Calculated properties

Task: estimate the AM05 result for orthorhombic Al3Cu [Cmmm, no. 65].
Answer: V/N 15 Å^3/atom

Task: estimate the PBEsol result for monoclinic BiSb [P21/m, no. 11].
Answer: formation enthalpy 0.0 eV per atom